| formula | space group | system | theory | remark | result | expt. |
|---|---|---|---|---|---|---|
| AsI3 | R-3 | -1% uniaxial strain along [1-100] | r²SCAN+D3(BJ) | - | strain energy Es 0.312 meV per atom; uniaxial stress (tension positive) -0.245 GPa | - |
| ZrSnSe4 | Cmmm | - | PET-OMAD-S (machine-learned potential) | - | V/N 26.5 A^3/atom | - |
| alpha-ZrSi | - | (001) plane strained biaxially by -3% | DFT-PBEsol | - | largest Si–ligand distance in the first coordination shell 2.885 angstrom; strain along the (001) plane normal 1.600 % | - |
| Nb8N5 | #65 | - | DFT-PBE | - | V/N 12.8 A^3/atom | - |
| TiMoAlC | #164 | - | revPBE | - | V/N 13.8 A^3/atom | - |
| SnSi3C2Ge2 | #25 | (100) plane strained biaxially by -2.4% | PET-MAD-S 1.6 (machine-learned potential) | doubtful: it relaxed to a cell whose proportions differ from the given one's by over 8% | V/N 16.0 A^3/atom | - |
| CaZrO3 | #8 | - | rigid-ion Morse (force field) | - | bulk elastic modulus 107 GPa | CaZrO3 (GdFeO3-type perovskite, Pnma): bulk modulus = 154 GPa (isothermal, from high-pressure compression) |
| zinc-blende HfC | F-43m | +2.4% uniaxial strain along [111], other dimensions held | DFT-PBEsol | - | mean NN distance 2.177 angstrom; shortest Hf–neighbor distance in the first coordination shell 2.177 angstrom; largest Hf–ligand distance in the first coordination shell 2.192 angstrom | - |